1. Au$_{2}$SiTe$_{3}$ (#36): SCAN+rVV10 volume per atom 30.0 Å3/atom
2. CaLiSn (#139), fixed CaLiBi cell: r2SCAN+SOC (remark: doubtful) DOS within ~0.2 eV of E$_{F}$ 0.647 states/eV per atom
3. MnAl$_{3}$ (#221), pressure: 12 GPa: GW (G₀W₀@PBEsol) DOS within ~0.2 eV of E$_{F}$ 0.565 states/eV per atom, near-E$_{F}$ spin polarization -36.65 %
4. NaLi$_{2}$Ce$_{3}$S$_{6}$ (#12): GGA-PBEsol crystal density 4.107 g/cm³, ⟨d$_{NN}$⟩ 2.776 Å, unit cell dimension a 6.982 Å, unit-cell edge length b 12.09 Å, unit cell dimension c 6.648 Å, β (conventional cell) 110.6 °
5. ordered MgZn$_{0.5}$Cd$_{0.5}$PtO$_{4}$ (#44), uniaxial strain ε = -0.5% along [010]: r²SCAN ε(0) 9.7
6. LaY2Cd (P4/mmm): r2SCAN+D3(BJ)-ATM DOS within ~0.2 eV of E$_{F}$ 1.275 states/eV per atom, average electron speed at the Fermi level 2.679 10⁵ m/s
7. Ag$_{2}$ZnPbS$_{4}$ (#82): r²SCAN (remark: without LO-TO splitting) highest phonon wavenumber at q = 0 (without LO–TO splitting) 296 1/cm
8. ordered Ta$_{1.5}$Nb$_{0.5}$Rh$_{2}$In (#38), biaxial ε$_{∥}$ = +1.6%, (010) plane: HSE volume per atom 17.1 Å3/atom
9. BaNi$_{3}$Ag$_{2}$ (#191): r²SCAN (remark: without LO-TO splitting) highest phonon wavenumber at q = 0 (without LO–TO splitting) 236 1/cm
10. PtBr$_{2}$ClI (#12): HSE06+D3(BJ) calculated E$_{gap}$ 1.13 eV
11. MgPdGa (I4mm): MACE-MPA-0 (machine-learned potential) ΔE$_{f}$ -0.57 eV per atom
12. Na2BaO2 (P-3m1): GGA-PBEsol ε(0) 16.8
13. Hf$_{2}$PdAl$_{3}$ (#166): rev-vdW-DF2 B$_{0}$ 135 GPa
14. Mg$_{6}$PbO$_{8}$ (#225): MACE-MPA-0 (machine-learned potential) B$_{0}$ 120 GPa
15. KLuTe2 (R-3m): r²SCAN calculated E$_{gap}$ 1.71 eV
16. YSc3Cu4 (P4/mmm): GGA-PBEsol lowest zone-centre optic mode frequency (negative when imaginary) 17.93 1/cm
17. Ba$_{2}$PtAu (#38), pressure: 6 GPa: r²SCAN lowest zone-centre optic mode frequency (negative when imaginary) 55.55 1/cm
18. SbAsN6 (R3): GGA-PBEsol (remark: doubtful) ε(0) 15.7
19. CaZn$_{3}$Te$_{4}$ (#115): GGA-PBEsol effective mass of electrons 0.12 m0
20. FeRu$_{3}$Al$_{8}$ (#71): r²SCAN DOS within ~0.4 eV of E$_{F}$ 0.204 states/eV per atom, arithmetic mean of the Voigt and Reuss shear moduli 133.8 GPa, VRH Young's modulus 321.5 GPa, largest normal-mode wavenumber at the simulation cell's Brillouin-zone center 463.5 1/cm, enthalpy of mixing ΔH$_{mix}$ from the I4/mmm end members RuAl$_{2}$ and FeAl$_{2}$ 10.30 meV atom⁻¹, VRH Poisson's ratio 0.201
21. ordered AuIn$_{0.5}$Ga$_{0.5}$Se$_{0.5}$Te$_{1.5}$ (#1), pressure: 6 GPa: PET-OMat-S (machine-learned potential) (remark: without LO-TO splitting) highest phonon wavenumber at q = 0 (without LO–TO splitting) 243 1/cm
22. ordered Si$_{0.5}$Ge$_{0.5}$O$_{2}$ (#30): r²SCAN volume per atom 8.4 Å3/atom
23. SrMgGa$_{3}$ (#119): GGA-PBEsol DOS within ~0.2 eV of E$_{F}$ 0.265 states/eV per atom, arithmetic mean of the Voigt and Reuss shear moduli 37.82 GPa, VRH Young's modulus 90.77 GPa, C11 87.04 GPa, C12 35.94 GPa, C13 26.07 GPa
24. AgIrS$_{2}$ (#166): GGA-PBEsol B$_{0}$ 114 GPa
25. CuAlSnSe$_{4}$ (#82): DD-RSH-CAM calculated E$_{gap}$ 2.14 eV [observed: CuAlSnSe4 (tetragonal): band gap = 1.9 eV]
26. CdI2-type hafnium diselenide, uniaxial strain ε = -0.5% along [0001]: r2SCAN+D3(BJ) mean lateral strain ε$_{lat}$ 0.028 %
27. Sn$_{2}$PbSiO$_{8}$ (#44), fixed Sn$_{2}$GeSiO$_{8}$ cell: GW (G₀W₀@r2SCAN) calculated E$_{gap}$ 3.33 eV
28. BaLaGa2O6 (Fm-3m): SevenNet-l3i5 (machine-learned potential) B$_{0}$ 153 GPa
29. SrLaPt$_{2}$Ga$_{2}$ (#164): r²SCAN electron-phonon resistivity at 300 K 29.5 μΩ-cm
30. K$_{2}$SrPb$_{2}$Se$_{4}$ (#12): r2SCAN+rVV10 volume per atom 32.2 Å3/atom
31. AuCuSb$_{2}$ (#38): r²SCAN dimensionless electron–phonon coupling λ$_{el}$-ph 0.385, mean free path of electrons at room temperature 11.59 nm
32. AgAlO$_{2}$ (silver aluminum oxide) (#122): RPA@r2SCAN ΔE$_{f}$ -2.13 eV per atom